DFT results

We ran r2SCAN on W at the Ir/TaN coincidence phase boundary, (111) plane of Ir against the N-terminated (0001) plane of WC-type TaN (most stable site, one solute atom per 1.02 nm², matched at 16:13 surface cells, rotated by 13.9°, TaN strained by 2.7% and 2.7%) (remark: an idealized interface, with no sites tried inside the TaN) and found that its shortest W-N distance from the solute is 1.94 Å, its shortest W-Ir distance from the solute is 2.53 Å, its Bader charge of the W solute is 1.60 e, its Hirshfeld magnetic moment of the W solute is 0.00 μB and its Voronoi volume of the W solute is 14.9 Å³.